Computed values

At the r2SCAN's bands fitted to HSE06's (with spin-orbit coupling) level, GaInCuAgTe4 in I-4 shows a HSE06+SOC band gap of the bands used of 0.89 eV.
According to r2SCAN's bands fitted to HSE06's (with spin-orbit coupling), Ga4GeSb2Se in I-42m has a HSE06+SOC band gap of the bands used of 0.58 eV.
According to r2SCAN's bands fitted to HSE06's (with spin-orbit coupling), ZnMg2BN3 in P6_3/mmc has a HSE06+SOC band gap of the bands used of 2.08 eV.